Calculated properties

gaseous MoF2 (name: molybdenum difluoride) was studied in binary-encounter-Bethe (BEB) theory on G0W0 levels//ωB97X-D3(BJ) (remark: not checked against measurements), where its electron-impact ionization rate coefficient (Maxwellian electrons, kT = 2 eV) equals 2.6e-16 m³/s, its electron-impact ionization rate coefficient (Maxwellian electrons, kT = 3 eV) equals 1.8e-15 m³/s, its electron-impact ionization rate coefficient (Maxwellian electrons, kT = 5 eV) equals 1.1e-14 m³/s and its electron-impact ionization rate coefficient (Maxwellian electrons, kT = 10 eV) equals 5.2e-14 m³/s.

gaseous P(SMe)3 (name: tris(methanethiolato)phosphine) was studied in binary-encounter-Bethe (BEB) theory on Hartree-Fock orbitals with an ωB97M-V threshold (remark: not checked against measurements), where its electron-impact ionization rate coefficient (Maxwellian electrons, kT = 2 eV) equals 1e-15 m³/s, its electron-impact ionization rate coefficient (Maxwellian electrons, kT = 3 eV) equals 6.9e-15 m³/s, its electron-impact ionization rate coefficient (Maxwellian electrons, kT = 5 eV) equals 3.9e-14 m³/s and its electron-impact ionization rate coefficient (Maxwellian electrons, kT = 10 eV) equals 1.8e-13 m³/s.

Within binary-encounter-Bethe (BEB) theory on G0W0 levels//ωB97X-D3(BJ), gaseous GaHCl (name: chlorohydridogallium) (remark: not checked against measurements) is found to have an electron-impact ionization rate coefficient (Maxwellian electrons, kT = 2 eV) of 2.8e-16 m³/s, an electron-impact ionization rate coefficient (Maxwellian electrons, kT = 3 eV) of 2.1e-15 m³/s, an electron-impact ionization rate coefficient (Maxwellian electrons, kT = 5 eV) of 1.2e-14 m³/s and an electron-impact ionization rate coefficient (Maxwellian electrons, kT = 10 eV) of 5.7e-14 m³/s.

Within binary-encounter-Bethe (BEB) theory on G0W0 levels//ωB97X-D3(BJ), gaseous AlCl2 (name: aluminium dichloride) (remark: not checked against measurements) is found to have an electron-impact ionization rate coefficient (Maxwellian electrons, kT = 2 eV) of 2.9e-16 m³/s, an electron-impact ionization rate coefficient (Maxwellian electrons, kT = 3 eV) of 2.4e-15 m³/s, an electron-impact ionization rate coefficient (Maxwellian electrons, kT = 5 eV) of 1.5e-14 m³/s and an electron-impact ionization rate coefficient (Maxwellian electrons, kT = 10 eV) of 7.6e-14 m³/s.

Within binary-encounter-Bethe (BEB) theory on G0W0 levels//ωB97X-D3(BJ), gaseous MoCl2(NCMe)2 (name: bis(acetonitrile)dichloromolybdenum) (remark: not checked against measurements) is found to have an electron-impact ionization rate coefficient (Maxwellian electrons, kT = 2 eV) of 2.2e-15 m³/s, an electron-impact ionization rate coefficient (Maxwellian electrons, kT = 3 eV) of 1.2e-14 m³/s, an electron-impact ionization rate coefficient (Maxwellian electrons, kT = 5 eV) of 5.8e-14 m³/s and an electron-impact ionization rate coefficient (Maxwellian electrons, kT = 10 eV) of 2.4e-13 m³/s.

Within binary-encounter-Bethe (BEB) theory on G0W0 levels//ωB97X-D3(BJ), gaseous In(CF3) (name: (trifluoromethyl)indium) (remark: not checked against measurements) is found to have an electron-impact ionization rate coefficient (Maxwellian electrons, kT = 2 eV) of 2.4e-16 m³/s, an electron-impact ionization rate coefficient (Maxwellian electrons, kT = 3 eV) of 1.7e-15 m³/s, an electron-impact ionization rate coefficient (Maxwellian electrons, kT = 5 eV) of 1e-14 m³/s and an electron-impact ionization rate coefficient (Maxwellian electrons, kT = 10 eV) of 5.3e-14 m³/s.

gaseous ZrCl(NMe2)2 (name: chlorobis(dimethylamido)zirconium) was studied in binary-encounter-Bethe (BEB) theory on G0W0 levels//ωB97X-D3(BJ) (remark: not checked against measurements), where its electron-impact ionization rate coefficient (Maxwellian electrons, kT = 2 eV) equals 1.7e-15 m³/s, its electron-impact ionization rate coefficient (Maxwellian electrons, kT = 3 eV) equals 9.2e-15 m³/s, its electron-impact ionization rate coefficient (Maxwellian electrons, kT = 5 eV) equals 4.6e-14 m³/s and its electron-impact ionization rate coefficient (Maxwellian electrons, kT = 10 eV) equals 2e-13 m³/s.

gaseous LiCl (name: lithium chloride) was studied in binary-encounter-Bethe (BEB) theory on G0W0 levels//ωB97X-D3(BJ) (remark: not checked against measurements), where its electron-impact ionization rate coefficient (Maxwellian electrons, kT = 2 eV) equals 3.8e-16 m³/s, its electron-impact ionization rate coefficient (Maxwellian electrons, kT = 3 eV) equals 2.7e-15 m³/s, its electron-impact ionization rate coefficient (Maxwellian electrons, kT = 5 eV) equals 1.5e-14 m³/s and its electron-impact ionization rate coefficient (Maxwellian electrons, kT = 10 eV) equals 6e-14 m³/s.

gaseous TeH(OEt) (name: ethoxohydridotellurium) was studied in binary-encounter-Bethe (BEB) theory on G0W0 levels//ωB97X-D3(BJ) (remark: not checked against measurements), where its electron-impact ionization rate coefficient (Maxwellian electrons, kT = 2 eV) equals 6.4e-16 m³/s, its electron-impact ionization rate coefficient (Maxwellian electrons, kT = 3 eV) equals 4.1e-15 m³/s, its electron-impact ionization rate coefficient (Maxwellian electrons, kT = 5 eV) equals 2.2e-14 m³/s and its electron-impact ionization rate coefficient (Maxwellian electrons, kT = 10 eV) equals 1e-13 m³/s.

Within binary-encounter-Bethe (BEB) theory on G0W0 levels//ωB97X-D3(BJ), gaseous MoH2F2 (name: difluorodihydridomolybdenum) (remark: not checked against measurements; a ground state's spin is unsure) is found to have an electron-impact ionization rate coefficient (Maxwellian electrons, kT = 2 eV) of 1.4e-16 m³/s, an electron-impact ionization rate coefficient (Maxwellian electrons, kT = 3 eV) of 1.3e-15 m³/s, an electron-impact ionization rate coefficient (Maxwellian electrons, kT = 5 eV) of 9e-15 m³/s and an electron-impact ionization rate coefficient (Maxwellian electrons, kT = 10 eV) of 5e-14 m³/s.

gaseous NbOBr3 (name: tribromooxoniobium) was studied in binary-encounter-Bethe (BEB) theory on G0W0 levels//ωB97X-D3(BJ) (remark: not checked against measurements), where its electron-impact ionization rate coefficient (Maxwellian electrons, kT = 2 eV) equals 4e-16 m³/s, its electron-impact ionization rate coefficient (Maxwellian electrons, kT = 3 eV) equals 3.8e-15 m³/s, its electron-impact ionization rate coefficient (Maxwellian electrons, kT = 5 eV) equals 2.6e-14 m³/s and its electron-impact ionization rate coefficient (Maxwellian electrons, kT = 10 eV) equals 1.3e-13 m³/s.

Within binary-encounter-Bethe (BEB) theory on G0W0 levels//ωB97X-D3(BJ), gaseous ZnMe2(py) (name: dimethyl(pyridine)zinc) (remark: not checked against measurements) is found to have an electron-impact ionization rate coefficient (Maxwellian electrons, kT = 2 eV) of 6.8e-16 m³/s, an electron-impact ionization rate coefficient (Maxwellian electrons, kT = 3 eV) of 5e-15 m³/s, an electron-impact ionization rate coefficient (Maxwellian electrons, kT = 5 eV) of 3.1e-14 m³/s and an electron-impact ionization rate coefficient (Maxwellian electrons, kT = 10 eV) of 1.5e-13 m³/s.

Within binary-encounter-Bethe (BEB) theory on G0W0 levels//ωB97X-D3(BJ), gaseous 2-C5F8 (name: octafluoro-2-pentyne) (remark: not checked against measurements) is found to have an electron-impact ionization rate coefficient (Maxwellian electrons, kT = 2 eV) of 5.5e-17 m³/s, an electron-impact ionization rate coefficient (Maxwellian electrons, kT = 3 eV) of 7.8e-16 m³/s, an electron-impact ionization rate coefficient (Maxwellian electrons, kT = 5 eV) of 8.3e-15 m³/s and an electron-impact ionization rate coefficient (Maxwellian electrons, kT = 10 eV) of 6.6e-14 m³/s.

Within binary-encounter-Bethe (BEB) theory on G0W0 levels//ωB97X-D3(BJ), gaseous NbO2Br (name: bromodioxoniobium) (remark: not checked against measurements) is found to have an electron-impact ionization rate coefficient (Maxwellian electrons, kT = 2 eV) of 2.4e-16 m³/s, an electron-impact ionization rate coefficient (Maxwellian electrons, kT = 3 eV) of 2.3e-15 m³/s, an electron-impact ionization rate coefficient (Maxwellian electrons, kT = 5 eV) of 1.6e-14 m³/s and an electron-impact ionization rate coefficient (Maxwellian electrons, kT = 10 eV) of 8.1e-14 m³/s.

gaseous YCl3(NH3) (name: amminetrichloroyttrium) was studied in binary-encounter-Bethe (BEB) theory on G0W0 levels//ωB97X-D3(BJ) (remark: not checked against measurements), where its electron-impact ionization rate coefficient (Maxwellian electrons, kT = 2 eV) equals 4.4e-16 m³/s, its electron-impact ionization rate coefficient (Maxwellian electrons, kT = 3 eV) equals 4e-15 m³/s, its electron-impact ionization rate coefficient (Maxwellian electrons, kT = 5 eV) equals 2.7e-14 m³/s and its electron-impact ionization rate coefficient (Maxwellian electrons, kT = 10 eV) equals 1.3e-13 m³/s.

Within binary-encounter-Bethe (BEB) theory on G0W0 levels//ωB97X-D3(BJ), gaseous SiOF(OH) (name: fluoro(hydroxo)oxosilicon) (remark: not checked against measurements) is found to have an electron-impact ionization rate coefficient (Maxwellian electrons, kT = 2 eV) of 6.4e-17 m³/s, an electron-impact ionization rate coefficient (Maxwellian electrons, kT = 3 eV) of 7.1e-16 m³/s, an electron-impact ionization rate coefficient (Maxwellian electrons, kT = 5 eV) of 5.9e-15 m³/s and an electron-impact ionization rate coefficient (Maxwellian electrons, kT = 10 eV) of 3.8e-14 m³/s.